DFT results

- monoclinic hafnium oxide, (S(O) + N(O)) complex, most stable configuration of each charge state: HSE06 hybrid DFT (remark: not checked against measurements) lowest eigenvalue of the elastic dipole tensor in charge state -1, with the Fermi level at the VBM (positive for lattice expansion) -1.1 eV, intermediate principal value of the force dipole tensor (elastic dipole, positive for dilation of the crystal) in the -1 charge state, E_F at the valence band top 11.7 eV, P_max(q = -1, E_F = E_VBM), largest eigenvalue of the elastic dipole tensor (positive = expansion) 24.7 eV
- 4H-silicon carbide, complex of a vanadium substitutional on Si and a P substitutional on Si, most stable configuration of each charge state: HSE06 hybrid DFT (remark: not checked against measurements) lowest eigenvalue of the elastic dipole tensor in charge state +1, with the Fermi level at the VBM (positive for lattice expansion) -4.3 eV, intermediate principal value of the force dipole tensor (elastic dipole, positive for dilation of the crystal) in the +1 charge state, E_F at the valence band top 2.4 eV, P_max(q = +1, E_F = E_VBM), largest eigenvalue of the elastic dipole tensor (positive = expansion) 6.4 eV
- θ-alumina (space group C2/m), (Va(Al) + Be(Al)) complex, ground-state configuration along the migration path: GGA-PBEsol (remark: the pair may not be bound; a rival form or path lies close; not checked against measurements) lowest eigenvalue of the elastic dipole tensor in charge state -4, with the Fermi level at the VBM (positive for lattice expansion) -19.2 eV, intermediate principal value of the force dipole tensor (elastic dipole, positive for dilation of the crystal) in the -4 charge state, E_F at the valence band top -0.9 eV, P_max(q = -4, E_F = E_VBM), largest eigenvalue of the elastic dipole tensor (positive = expansion) 6.8 eV
- wurtzite GaN (space group P63mc), Fe on Ga's site next to Mg on Ga's site, in its lowest form at each charge: r2SCAN meta-GGA (remark: not checked against measurements) lowest eigenvalue of the elastic dipole tensor in charge state -1, with the Fermi level at the VBM (positive for lattice expansion) 4.2 eV, intermediate principal value of the force dipole tensor (elastic dipole, positive for dilation of the crystal) in the -1 charge state, E_F at the valence band top 4.3 eV, P_max(q = -1, E_F = E_VBM), largest eigenvalue of the elastic dipole tensor (positive = expansion) 5.3 eV